Calculations on PtPd2Ga (space group Fmmm) with DFT-r2SCAN yield an electron-phonon coupling strength λ of 0.493 and an electron mean free path (EMFP) at 300 K of 7.572 nm.
With DFT (LDA), we obtain for AuSnSb (space group P3m1) a calculated band gap of 0.00 eV.
With DFT-HSE06, we obtain for CrSe2 (space group P-3m1) a DOS within ~0.4 eV of E_F of 0.380 states/eV per atom, a spin polarisation of the electronic states near the Fermi level of 34.19 % and a largest atomic spin magnetic moment of 2.994 μ_B.
With PET-MAD-S 1.6+D3(BJ) (machine-learned potential), we obtain for NaInH4 (space group Cmcm) a softest optical mode frequency at q = 0 (negative if unstable) of 27.19 cm^-1.